First-principles data

Task: estimate the r2SCAN+rVV10//rev-vdW-DF2 result for Ru(EtCp)(dmpd) adsorbed on Ru(0001) precovered with 1.3 dmpd per nm² (1.59 nm² cell, dmpd: 2,4-dimethylpentadienyl) (remark: the same calculation in rev-vdW-DF2 missed its lab check on clean surfaces).
Answer: adsorption energy ΔE<sub>ads</sub> (exothermic negative) -1.49 eV

Task: estimate the HSE06-D3//r2SCAN+rVV10 result for Me2S2 adsorbed on hydroxylated α-Al2O3(0001), with 15.3 bridging OH per nm² (intact molecule, surface coverage 0.73 nm^-2) (remark: not checked against measurements).
Answer: adsorbate binding energy E<sub>b</sub> (more negative = stronger binding) -0.68 eV